cobalt substituted for aluminum at the (101)[010] symmetrical tilt grain boundary in theta-CuAl2, on an Al site at a distance of 3.5 Å from the grain boundary plane, 1 solute atom per 0.92 nm² of boundary by r2SCAN (remark: not checked against measurements; a lower structure of the clean boundary exists) => impurity segregation energy with respect to a substitutional lattice site in bulk CuAl2 (negative if bound) -0.07 eV